formula, symmetry, system, method, remark, formation energy [eV/atom]
K2HgSiSe4, I-42m, -, TPSS, -, -0.80
orthorhombic RhNiAgAl₃, Amm2, -, r2SCAN, -, -0.58
CBr3F, Pnma, -, mBEEF, doubtful: it includes the strain energy of another functional's geometry, -0.46
trigonal Pb₂Hg₄SSe₅, P3m1, -, r2SCAN+rVV10, -, -0.27
orthorhombic Al₂STe₂, Imm2, -, r2SCAN+D3(BJ), doubtful: it includes the strain energy of another functional's geometry, -0.75
trigonal MoCo₃Si₅, P3m1, -, OFR2, doubtful: it includes the strain energy of another functional's geometry, -0.42
Cu2MnAlO4, P-3m1, -, r2SCAN, -, -1.90
cubic perovskite PbSnO3, Pm-3m, -, PBEsol, -, -1.46
monoclinic GeSi₄C₅, Cm, -, PBEsol, -, -0.14
orthorhombic ScSiSe₃, Cmc2₁, -, r2SCAN+rVV10, -, -1.02
monoclinic Sr₂Sb₂O₂Se₃, C2/m, -, HSE06, -, -1.58
tetragonal Mg₂CdZnSe₄, I4̄2m, -, LDA, -, -0.90
tetragonal La₂Hf₂O₅Se₂, I4/mmm, -, MACE-MPA-0+D3(BJ) (machine-learned potential), -, -3.30
trigonal GaSb₅Te₉, P3m1, -, r2SCAN+D3(BJ), -, -0.14
monoclinic TiMoReTe₆, Cm, -, rev-vdW-DF2, -, -0.24
TaWGe, P-62m, -, r2SCAN, -, -0.16
monoclinic Cu₂HgHfS₃Se, Cm, -, PBEsol, -, -0.60
cubic NbAlF₃, Pm3̄m, -, r2SCAN, -, -1.57
tetragonal KZnBi, P4/nmm, -, r2SCAN+rVV10, doubtful: it includes the strain energy of another functional's geometry, -0.34
hexagonal Hf₃In, P6₃/mmc, -, BLYP, doubtful: it includes the strain energy of another functional's geometry, -0.03
SrCu2PbSb2, P-3m1, -, PBEsol, -, -0.31
HfPdSi, Pnma, -, PBEsol, doubtful: it includes the strain energy of another functional's geometry, -1.03
orthorhombic Ir₇Ag, Fmm2, -, PBEsol, -, 0.23
PtCuAl3, I4mm, -, r2SCAN, -, -0.48
tetragonal Cu₃NbSe₄ (copper niobium selenide), I4̄2m, -, PET-OMAD-S (machine-learned potential), -, -0.32
W2MoSiC4, P3m1, P3m1 order with 10% unlike pairs, OFR2, doubtful: it includes the strain energy of another functional's geometry, 0.30
monoclinic SrSnSe₂, Cm, -, WC, -, -1.27
monoclinic Cd₃Mg₄SSe₆, Cm, -, PBEsol, -, -0.95
trigonal CoTiN₂, P3m1, -, PET-OMat-S (machine-learned potential), -, -0.75
tetragonal Y₂Mn₃CoSi₄, P4̄m2, -, SevenNet-l3i5 (machine-learned potential), -, -0.70
tetragonal CuY₂PSe₂, I4̄m2, -, r2SCAN, -, -1.25
trigonal NiSn₄, P3₁21, -, r2SCAN, -, 0.03